Computed values

wurtzite ZnO in P63mc, Br on O's site, charge +1 / r2SCAN meta-GGA (remark: such values missed their lab check) / initial-state O 1s core-level binding energy shift relative to the pristine crystal, averaged over 3 atoms at 3.3 Å from the defect center (lower value of 2 inequivalent site types at that distance): 0.41 eV / initial-state ΔE$_{B}$(O 1s) w.r.t. perfect crystal (avg. of 8 atoms at r = 3.3 Å from defect center, higher-valued of 2 site types at this r): 0.48 eV
beta-gallium sesquioxide, Al$_{\mathrm{Ga}}$–Ga$_{\mathrm{i}}$ complex, Ga site (4 × O, 1.84–1.87 Å), q = +3 / r2SCAN meta-GGA (remark: such values missed their lab check) / defect-induced change in the 1s binding energy of one oxygen atom 3.3 Å from the center of the defect (initial-state model, relative to the perfect crystal): 1.05 eV / initial-state E$_{B}$(defective) − E$_{B}$(pristine) for O 1s, averaged over 2 atoms 3.9 Å from the defect center: 1.52 eV
HfSiO4 in I41/amd, vacancy of O, charge 0 / r2SCAN meta-GGA (remark: such values missed their lab check) / initial-state E$_{B}$(defective) − E$_{B}$(pristine) for O 1s, averaged over 2 atoms 3.4 Å from the defect center: -0.01 eV
HfZrO4 in Pc, La on Hf's site, polar orthorhombic phase, Hf and Zr in alternate (001) planes, charge -1 / r2SCAN meta-GGA (remark: such values missed their lab check) / defect-induced change in the 1s binding energy of one oxygen atom 3.0 Å from the center of the defect (initial-state model, relative to the perfect crystal): 0.00 eV / defect-induced change in the 1s binding energy of one oxygen atom 3.5 Å from the center of the defect (initial-state model, relative to the perfect crystal): -0.15 eV / defect-induced change in the 1s binding energy of one oxygen atom 3.6 Å from the center of the defect (initial-state model, relative to the perfect crystal): -0.11 eV / defect-induced change in the 1s binding energy of one oxygen atom 4.6 Å from the center of the defect (initial-state model, relative to the perfect crystal): -0.30 eV
alpha-Al2O3 in R-3c, F on O's site next to interstitial H, charge 0 / r2SCAN meta-GGA (remark: such values missed their lab check) / defect-induced change in the 1s binding energy of one oxygen atom 2.5 Å from the center of the defect (initial-state model, relative to the perfect crystal): 0.34 eV / O 1s binding-energy shift from the defect-free crystal in the initial-state approximation (average of 2 atoms 2.6 Å from the defect center, 3rd highest shift of 3 distinct groups at that distance): 0.09 eV / O 1s BE shift vs. defect-free bulk in the initial-state approximation (single atom 2.6 Å from the defect centre, 2nd highest in value of 3 environments at this distance): 0.25 eV / oxygen 1s initial-state core-level shift (CLS) in binding energy with respect to the pristine crystal, for the one atom with the highest value among 3 inequivalent types 2.6 Å from the center of the defect: 0.34 eV / defect-induced change in the 1s binding energy of one oxygen atom 2.7 Å from the center of the defect (initial-state model, relative to the perfect crystal): -0.30 eV / defect-induced change in the 1s binding energy of one oxygen atom 2.8 Å from the center of the defect (initial-state model, relative to the perfect crystal): -0.12 eV
m-zirconium(IV) oxide, v$_{\mathrm{O}}$–v$_{\mathrm{O}}$ complex, O site (4 × Zr, 2.15–2.27 Å), q = 0 / r2SCAN meta-GGA (remark: such values missed their lab check) / initial-state E$_{B}$(defective) − E$_{B}$(pristine) for O 1s, averaged over 2 atoms 2.4 Å from the defect center: 0.08 eV / initial-state E$_{B}$(defective) − E$_{B}$(pristine) for O 1s, averaged over 2 atoms 2.8 Å from the defect center: 0.05 eV / initial-state E$_{B}$(defective) − E$_{B}$(pristine) for O 1s, averaged over 2 atoms 3.0 Å from the defect center: 0.11 eV / initial-state E$_{B}$(defective) − E$_{B}$(pristine) for O 1s, averaged over 2 atoms 3.6 Å from the defect center: 0.00 eV / initial-state E$_{B}$(defective) − E$_{B}$(pristine) for O 1s, averaged over 2 atoms 3.8 Å from the defect center: 0.18 eV
indium gallium zinc oxide in No. 10, F$_{\mathrm{i}}$ center, net charge -1, row-wise ordering of Ga and Zn atoms / r2SCAN meta-GGA (remark: such values missed their lab check) / O 1s binding-energy shift from the defect-free crystal in the initial-state approximation (average of 2 atoms 2.4 Å from the defect center, 3rd highest shift of 3 distinct groups at that distance): -0.86 eV / O 1s BE shift vs. defect-free bulk in the initial-state approximation (single atom 2.4 Å from the defect centre, 2nd highest in value of 3 environments at this distance): -0.78 eV / initial-state O 1s core-level binding energy shift relative to pristine bulk, averaged over 3 atoms at 2.4 Å from the defect center (highest value among 3 inequivalent site types at that distance): -0.48 eV / oxygen 1s initial-state core-level shift (CLS) in binding energy with respect to the pristine crystal, for the one atom with the lower value among 2 inequivalent types 3.4 Å from the center of the defect: -0.48 eV / initial-state ΔE$_{B}$(O 1s) w.r.t. perfect crystal (one atom at r = 3.4 Å from defect center, higher-valued of 2 site types at this r): -0.19 eV / defect-induced change in the 1s binding energy of one oxygen atom 3.6 Å from the center of the defect (initial-state model, relative to the perfect crystal): -0.40 eV
α-quartz silicon(IV) oxide, Ge$_{\mathrm{Si}}$–O$_{\mathrm{i}}$ complex, q = -2 / r2SCAN meta-GGA (remark: such values missed their lab check) / defect-induced change in the 1s binding energy of one oxygen atom 0.6 Å from the center of the defect (initial-state model, relative to the perfect crystal): -3.79 eV / defect-induced change in the 1s binding energy of one oxygen atom 1.8 Å from the center of the defect (initial-state model, relative to the perfect crystal): -3.21 eV / defect-induced change in the 1s binding energy of one oxygen atom 2.3 Å from the center of the defect (initial-state model, relative to the perfect crystal): -3.56 eV / defect-induced change in the 1s binding energy of one oxygen atom 2.5 Å from the center of the defect (initial-state model, relative to the perfect crystal): -2.55 eV / defect-induced change in the 1s binding energy of one oxygen atom 2.6 Å from the center of the defect (initial-state model, relative to the perfect crystal): -2.51 eV / oxygen 1s initial-state core-level shift (CLS) in binding energy with respect to the pristine crystal, for the one atom with the lower value among 2 inequivalent types 3.0 Å from the center of the defect: -2.49 eV